Crystal & Symmetry & System & Theory & Remark & Result \\
\hline
interstitial O in a non-crystalline In-Ga-Zn mixed oxide (In:Ga:Zn = 1:1:2 by moles of metal) & - & peroxide site, bond lengths at q = 0: O(1)–Ga 1.94 Å, O(1)–Zn 1.98 and 2.24 Å, O(2)–Zn 2.09 and 2.22 Å & r²SCAN & a learned potential made the glass; not checked against measurements, and a related check on crystals missed; one site in one model & transition level above valence band (0/-2) 0.42 eV \\
reaction of [Zr(OH)₂(H₂O)₆]²⁺ with H₄SiO₄ in water to give [Zr(H₃SiO₄)(OH)(H₂O)₆]²⁺ and H₂O & - & ligand, in any protonation state: silicate & PBE0-D3(BJ)/SMD//B3LYP-D4 with no outer waters & not checked against measurements, and ωB97M-V/SMD's mean absolute error on binding constants is 8.1 log units & log10 of the equilibrium constant at 25 °C 2.5 \\
gas-phase dissociation HSCH2CH2SH⁻ (in loosely held pieces) → CH2CH2SH + SH⁻ & - & parent molecule: 1,2-ethanedithiol & ωB97M-V//ωB97X-D3(BJ) & not checked against measurements; the ion is at best metastable & dissociation energy at 0 K 0.59 eV \\
otherwise H-passivated 4H-SiC (0001̄) surface & - & reaction SiH3* + H* → SiH2* + H2(g) (elimination from an adsorbed fragment; the group's H leaves with the other site's H) at two neighbouring top atoms (C-SiH3 and C-H), cell area 0.98 nm² & HSE06-D3(BJ)//r²SCAN+rVV10 with a CCSD(T) cluster correction & not checked against measurements & reaction energy (to the separated products) 2.07 eV; reaction energy (to the adsorbed products, before desorption) 2.00 eV; desorption energy of the gaseous product 0.07 eV \\
polar orthorhombic (Pca21) Hf₀.₅Zr₀.₅O₂ & - & (001) thin film under 0% biaxial strain, one quasirandom Hf₁₆Zr₁₆O₆₄ supercell & r²SCAN+rVV10 & not checked against measurements & theoretical band gap 4.58 eV \\
Ge & - & Pᵢ center & DD-RSH-CAM & a lower state may be missing; this method missed its lab check & highest stable charge 1 e; lowest stable charge -1 e \\
ZnInGaO4 & R3m & interstitial Mg, ordered model, charge +2, no free-carrier scattering, 1e20 defects/cm³, averaged over directions & r²SCAN + T-matrix and Boltzmann transport & this method missed its lab check on dopants that give free carriers; the defect's scattering is probably a little low; the real, disordered material conducts heat much less well & lattice thermal conductivity at 300 K (free paths limited by boundaries to 20 nm) 4.53 W/(m K); lattice thermal conductivity at 300 K (free paths limited by boundaries to 100 nm) 7.54 W/(m K); lattice thermal conductivity at 300 K (free paths limited by boundaries to 1000 nm) 13.1 W/(m K) \\
H₂O* + Br* → HBr* + OH* on W(110) & - & - & r²SCAN+rVV10//rev-vdW-DF2 & the same calculation in rev-vdW-DF2 missed its lab check & activation barrier from the separately adsorbed reactants 1.41 eV \\
Hacac/Ir(211) & - & Hacac: acetylacetone (enol) & rev-vdW-DF2 & this method missed its lab check on binding energies & harmonic free energy of adsorption at 10 Pa (200 °C) -0.82 eV; harmonic free energy of adsorption at 10 Pa (300 °C) -0.52 eV; harmonic free energy of adsorption at 10 Pa (400 °C) -0.22 eV \\
boron–scandium pair on the aluminum sublattice at the 180-degree (112̄0) domain wall in wurtzite-type AlN & - & armchair inversion DW, two-site defect carrying charge 0 at (0.333, 0.667, 0) and (-0.667, -0.333, 0) in the high-symmetry nonpolar cell, 1 per 107 Å² of DW & PBEsol on r²SCAN+rVV10 geometries & not checked against measurements & binding energy to the wall (positive if they attract) 0.233 eV; size of its energy difference between the two domains 0.000 eV \\
rearranged form of α-cristobalite SiO2(101) with NH2, after replacing 0.6 NH2 per nm² by Cl & - & reaction NH2(surface) + HCl(g) → Cl(surface) + NH3(g), 1.63 nm² supercell & r²SCAN+rVV10 & not checked against measurements; the surface is metastable, as it has a lower form & mean reaction energy (from zero up to this coverage) -0.27 eV \\
free pair of neutral zirconium and platinum atoms & - & lowest electronic state found, relative to the separated-atom limit & scalar-relativistic PBE0 & not checked against measurements & interaction energy (0.8 Å apart) 659.3 eV; interaction energy (0.9 Å apart) 393.6 eV; interaction energy (1 Å apart) 237.4 eV \\
a free-standing (001) film of 6 cation layers cut from brookite (Pbca) TiO2 & - & indexed on a 9.2 × 5.4 × 5.1 Å cell, with 2 × (O replaced by 2 F) on each face per 50 Å² cell & r²SCAN+rVV10 & not checked against measurements & mean bond length in cation layer 1 (counted from the face with the higher vacuum level) 1.883 Å; mean bond length in cation layer 2 (counted from the face with the higher vacuum level) 1.939 Å; mean bond length in cation layer 3 (counted from the face with the higher vacuum level) 1.943 Å; mean bond length in cation layer 4 (counted from the face with the higher vacuum level) 1.942 Å; mean bond length in cation layer 5 (counted from the face with the higher vacuum level) 1.935 Å; mean bond length in cation layer 6 (counted from the face with the higher vacuum level) 1.877 Å \\
4H-SiC (P63mc) with Te on 2.08% of the Si sites (1.0×10²¹ cm⁻³) & - & periodic array of neutral dopants, site beside 4 C (hexagonal), at the undoped r2SCAN lattice, site symmetry 3m, no spin-orbit coupling & HSE06 on r²SCAN geometries & not checked against measurements & theoretical band gap of the undoped host 3.136 eV \\
amorphous In-Ga mixed oxide with a molar In-to-Ga ratio of 3:1 & - & O atom (neighbours Ga at 1.91 Å (which has 5 O), In at 2.09 Å (5 O), In at 2.35 Å (6 O), In at 2.40 Å (6 O); 2.88 Å from the defect) at an O vacancy (charge +2; the missing O was bonded to 2 In and 1 Ga; nearest metals In at 2.1 Å, Ga at 2.4 Å, In at 2.8 Å, In at 3.1 Å and In at 3.5 Å), 1 eV line broadening, absolute energy scale set by the measured peak of ZnO & LAK with a full core hole on r²SCAN geometries & not checked against measurements; a learned potential made the glass; includes a lasting rearrangement of the glass & peak cross-section of the O K-edge absorption (1st of 5 peaks) 0.89 Mb; peak cross-section of the O K-edge absorption (2nd of 5 peaks) 0.91 Mb; peak cross-section of the O K-edge absorption (3rd of 5 peaks) 0.64 Mb; peak cross-section of the O K-edge absorption (4th of 5 peaks) 0.52 Mb; peak cross-section of the O K-edge absorption (5th of 5 peaks) 0.35 Mb \\
first transition state for cleavage of the B–N bond in the SiBN cluster model B(OH)₂-NHSiH₃ by OH⁻ in aqueous solution & - & 3 further explicit waters, etchant at 1 mol/L, associative path; at this point: B-O forms and H transfer & ωB97M-V/SMD//B3LYP-D4 & - & B-N Wiberg bond order (bond to the leaving group) 0.91; intrinsic atomic orbital charge on the central B 0.85 e; intrinsic atomic orbital charge on the leaving N -1.05 e; B-O Wiberg bond order (forming bond) 0.34 \\
bare Cu(111) slab & - & surface Cu atom (bonded to 9 Cu, and to S of the adsorbate; 0.1 Å above the adsorbate-free surface's top heavy atom) beside intact adsorbed H2S, surface coverage 1.14 nm⁻² & r²SCAN on r²SCAN+rVV10 geometries & - & Bader charge of Cu (ground state) 0.08 e; Bader charge of Cu (with the core hole, counting its charge) 0.59 e \\
product adduct in the gas-phase ligand-exchange reaction of MoF₅ with SiH₂Cl₂ to give MoClF₄ and SiH₂ClF & - & doublet state & ωB97X-D3(BJ) & - & Mo-F distance (bond that the reaction breaks) 2.30 Å; Mo-F Mayer bond order (bond that the reaction breaks) 0.18; Si-Cl distance (bond that the reaction breaks) 3.28 Å; Si-Cl Mayer bond order (bond that the reaction breaks) 0.06; Mo-Cl distance (bond that the reaction forms) 2.32 Å; Mo-Cl Mayer bond order (bond that the reaction forms) 1.03 \\
otherwise clean Si(001)-2×1, strained by −3.0% in its plane & - & reaction SiH2Cl* → SiH2* + Cl* (decomposition of an adsorbed fragment; the group's Cl moves to a surface Si atom that is three or more bonds from its site, and its Si atom bonds to a surface Si atom that is two bonds from its site) at the two atoms of one dimer (Si-SiH2Cl and Si-Cl), 2.22 nm² cell & r²SCAN+rVV10 & a state with two lone dangling bonds may have a lower, spin-polarized form & length of the new Cl-Si bond in the product 2.08 Å; length of the new Si-Si bond in the product 2.39 Å \\
free pair of neutral boron and iodine atoms & - & lowest electronic state found, relative to the separated-atom limit & scalar-relativistic MP2 & not checked against measurements; the basis may hold a barely bound electron too tightly & interaction energy (0.15 Å apart) 8754.4 eV \\
Ta at the coincidence interface of Cu(111) with N-terminated TiN(111) & - & one solute atom per 0.66 nm², matched at 4:3 surface cells, rotated by 30°, TiN strained by -2.4% and -2.4% & r²SCAN & this method missed its lab check; an idealized interface, with no sites tried inside the TiN; the two sides sheared, so it depends on the coverage & Rice-Wang change in the work of separation per solute atom (negative if embrittling) (solute on the Cu fracture surface) 2.48 eV; change in the work of separation per area (solute on the Cu fracture surface) 0.60 J/m² \\
alpha-Al2O3 & R-3c & Ge on Al's site next to a vacancy of O, charge -1, atom: Ge with 5 O at 2.10 to 2.51 Å, part of the defect & r²SCAN & the vacancy's electrons may be shared out unevenly & Bader charge of Ge (ground state) 0.86 e \\
AlN & P6₃mc & ordered substitutional alloy with Y occupying 1/2 of the Al sites, WZ, AlYN₂ cell, P3m1, net charge 0, full Y (0001) planes, pure shear on the (101̄0)[1̄21̄0] slip system, other σij relaxed & r²SCAN & - & volume change (at 1.4% shear strain) 0.0 %; volume change (at 3.5% shear strain) 0.0 %; volume change (at 7% shear strain) 0.0 %; volume change (at 10.5% shear strain) -0.1 %; volume change (at 12.2% shear strain) -0.1 %; volume change (at 14% shear strain) -0.2 % \\
sphalerite-structure AlN:In (41.7 at.% of cations) & - & cell and ions relaxed to zero stress, single Al₂₈In₂₀N₄₈ SQS cell & DFT-LDA & the same calculation in HSE06 missed its lab check & theoretical band gap (counting any defect levels) 1.62 eV \\
short-circuited Mo(110)/Hf₀.₅Zr₀.₅O₂(001)/Mo(110) capacitor with a polar Pca2_1 film & - & 8 cation planes thick, ordered alloy, bcc Mo strained to fit the film, abrupt single-domain model, polarization counted from cubic fluorite, with 1/2 O removed for each outermost cation at its top interface, polarized toward the top interface, planes counted from the interface that the polarization points away from & r²SCAN+rVV10 & not checked against measurements & density of states at the Fermi level in cation plane 1 0.11 per eV per cation; density of states at the Fermi level in cation plane 2 0.0070 per eV per cation; density of states at the Fermi level in cation plane 3 0.00037 per eV per cation; density of states at the Fermi level in cation plane 4 4.3e-05 per eV per cation; density of states at the Fermi level in cation plane 5 0.00015 per eV per cation; density of states at the Fermi level in cation plane 6 0.0024 per eV per cation \\
the aqueous equilibrium [Ni(H2O)6]²⁺ + C4H2O4²⁻ ⇌ [Ni(C4H2O4)(H2O)5] + H2O & - & ligand, in any protonation state: maleate & r²SCAN-D4/SMD//B3LYP-D4 with 12 explicit outer waters & the same calculation in ωB97M-V/SMD missed its lab check; the method's mean absolute error on like measurements is 1.9 log units & log10 of the binding constant at 25 °C 7.3 \\
gaseous TiH2F⁺ & - & rearranged, cation of: fluorodihydridotitanium & ωB97M-V//ωB97X-D3(BJ) & - & ground-state spin multiplicity 3 \\
a 4-atom Pt cluster on a free monolayer of MoS2, with one top S in 16 missing & - & lowest form found, unreacted with the surface & rev-vdW-DF2 & the same calculation in r2SCAN+rVV10 missed its lab check; the program warned about an electronic state & binding energy per atom against free atoms (positive if bound) 4.57 eV \\
(O₂)_i in amorphous In–Ga–Zn–O (In:Ga:Zn = 1:3:2) & - & site beside a cavity, triplet O₂ when q = 0, no metal–O bond at either end & HSE & a learned potential made the glass; not checked against measurements, and a related check on crystals missed; one site in one model & effective correlation energy U -0.05 eV \\
gas-phase reaction Zn(iPrCp)2 → Zn(iPrCp) + iPrCp & - & - & ωB97M-V//PBE0-D3(BJ) & not checked against measurements & bond dissociation enthalpy at 298 K 249.9 kJ/mol; Gibbs energy of reaction at 298 K and 1 bar 185 kJ/mol; Gibbs energy of reaction at 500 K and 1 bar 137 kJ/mol; Gibbs energy of reaction at 700 K and 1 bar 90 kJ/mol \\
adsorbed CNH on Si-terminated Mo₃Si(110) & - & - & RPBE//rev-vdW-DF2 & the same calculation in rev-vdW-DF2 missed its lab check & formation energy (against CH4(g), NH3(g) and H2(g)) 2.52 eV \\
adsorbed Al(CH₃)Cl₂ on Al-terminated RuAl(100) & - & - & rev-vdW-DF2 & this method missed its lab check on binding energies & harmonic free energy of adsorption at 10 Pa (200 °C) -0.82 eV; harmonic free energy of adsorption at 10 Pa (300 °C) -0.55 eV; harmonic free energy of adsorption at 10 Pa (400 °C) -0.27 eV \\